With PBEsol, we obtain for the (11-20) facet of Al2CNTa4 in P-3m1 (6.0 Å film) a surface energy of 2.8 J/m2. Calculations on the (0001) facet of Au2CuZn4 in R-3m (20.4 Å film) with HSEsol (remark: doubtful: it includes the strain energy of another functional's geometry) yield a surface energy of 0.9 J/m2. Calculations on the (100) facet of MoN2Ti3 in C2/m (8.5 Å film) with OFR2 (remark: doubtful: it includes the strain energy of another functional's geometry) yield a surface energy of 1.8 J/m2. With r²SCAN, we obtain for the (001) surface of MgRh2Si in Cmcm (10.5 Å film) a surface energy of 2.0 J/m2. Calculations on the (001) facet of Ge2IrPt in P21/m (18.6 Å film) with BEEF-vdW (remark: doubtful: it includes the strain energy of another functional's geometry) yield a surface energy of 1.4 J/m2. Calculations on the (100) facet of Ni2Si2Sm in I4/mmm (7.9 Å film) with PET-OMat-S (machine-learned potential) yield a surface energy of 1.5 J/m2. Calculations on the (100) surface of ZnIn5Ga4 in C2/m (8.4 Å film) with HSE06 (remark: doubtful: it includes the strain energy of another functional's geometry) yield a surface energy of 0.4 J/m2. With HSE06, we obtain for the (110) facet of Ca2O6RhRu in C2/m (11.9 Å film) (remark: doubtful: it includes the strain energy of another functional's geometry) a surface energy of 1.6 J/m2. Calculations on the (11-20) facet of AlAuC2Nb4 in P-6m2 (6.2 Å film) with PBEsol (remark: doubtful: the cells may differ in a second way, such as a distortion that only some of them made, so their differences needn't come from the stated change) yield a surface energy of 2.7 J/m2. Calculations on the (100) surface of SnGeSSe in Pmmn (9.9 Å film) with LDA (remark: doubtful: it includes the strain energy of another functional's geometry) yield a surface energy of 0.6 J/m2. Calculations on the (100) facet of PtTa8 in I4/mmm (19.2 Å film) with HSE06 (remark: doubtful: it includes the strain energy of another functional's geometry) yield a surface energy of 3.4 J/m2. With LDA, we obtain for the (100) facet of IrNbSr in P4/nmm (4.5 Å film) (remark: doubtful: it includes the strain energy of another functional's geometry) a surface energy of 1.6 J/m2. Calculations on the (110) facet of ordered Ta0.5Nb0.5W in P4/mmm (4.5 Å film) with HSEsol+SOC (remark: doubtful: it includes the strain energy of another functional's geometry) yield a surface energy of 3.4 J/m2. Calculations on the (110) facet of Al3Zn in P4/mmm (8.0 Å film) with rMS-RPBEl (remark: doubtful: it includes the strain energy of another functional's geometry) yield a surface energy of 1.0 J/m2. With PET-OMAD-S (machine-learned potential), we obtain for the (10-10) facet of Mg5Zn in R32 (6.2 Å film) a surface energy of 0.7 J/m2. With PBEsol, we obtain for the (001) facet of Co6CuTi5 in Immm (6.0 Å film) a surface energy of 2.4 J/m2. Calculations on the (10-10) facet of In3Pd2PtY3 in P-62m (6.6 Å film) with GAM (remark: doubtful: it includes the strain energy of another functional's geometry) yield a surface energy of 1.3 J/m2. Calculations on the (001) facet of Ni7Pt5 in C2/m (16.4 Å film) with HSE06 (remark: doubtful: it includes the strain energy of another functional's geometry) yield a surface energy of 2.0 J/m2. Calculations on the (101) facet of Au5Co in P4/mmm (11.1 Å film) with HSE12s (remark: doubtful: it includes the strain energy of another functional's geometry) yield a surface energy of 1.3 J/m2. Calculations on the (100) facet of Ag5Al6 in C2/m (9.3 Å film) with r²SCAN yield a surface energy of 0.9 J/m2. Calculations on the (001) surface of PtBiS in P213 (6.3 Å film) with PBEsol yield a surface energy of 0.5 J/m2. With HISS, we obtain for the (010) facet of CoGeZr2 in P21/m (11.2 Å film) (remark: doubtful: it includes the strain energy of another functional's geometry) a surface energy of 1.9 J/m2. Calculations on the (001) facet of Ag3Au2In2 in C2/m (13.1 Å film) with PET-MAD-S 1.6 (machine-learned potential) yield a surface energy of 0.7 J/m2. Calculations on the (100) facet of CuKO2 in Cmcm (11.2 Å film) with HSE06 yield a surface energy of 0.3 J/m2. Calculations on the (100) surface of K2CdGeO4 in I-4 (8.8 Å film) with r²SCAN yield a surface energy of 0.6 J/m2. With r2SCAN+SOC, we obtain for the (11-20) facet of ordered W0.75Mo0.25C in P-6m2 (7.2 Å film) (remark: doubtful: it includes the strain energy of another functional's geometry) a surface energy of 3.9 J/m2. Calculations on the (100) facet of HI2K in I4/mcm (7.9 Å film) with HSE12s (remark: doubtful: it includes the strain energy of another functional's geometry) yield a surface energy of 0.0 J/m2. With PBEsol, we obtain for the (100) surface of MnFe2Ni3 in C2/m (11.1 Å film) (remark: doubtful) a surface energy of 3.0 J/m2. With r²SCAN, we obtain for the (11-20) facet of PPtY in P-6m2 (8.2 Å film) a surface energy of 1.5 J/m2. With WC, we obtain for the (100) surface of Nb5In2 in C2/m (9.9 Å film) (remark: doubtful: it includes the strain energy of another functional's geometry) a surface energy of 2.1 J/m2. With r²SCAN, we obtain for the (100) facet of AsSc4Te3 in I4/mmm (5.7 Å film) a surface energy of 0.4 J/m2. With r2SCAN+SOC, we obtain for the (110) surface of W5Ag2 in C2/m (8.7 Å film) (remark: doubtful: it includes the strain energy of another functional's geometry) a surface energy of 2.8 J/m2.